First-principles data

crystal & space group & functional & result \\
\hline
xenotime-type europium(III) arsenate & - & HSE06+D3 & heat of formation -2.28 eV per atom \\
Be9Al2As8 & No. 81 & diffusion Monte Carlo on cohesion (with LDA's fixed nodes) & DMC cohesive energy 3.39 eV per atom \\
NaCl-type thorium mononitride & - & r2SCAN+rVV10 & net magnetic moment μ 0.00 μB per atom \\
SrZrAs2 & No. 166 & HSE06 & calculated energy band gap 0.00 eV \\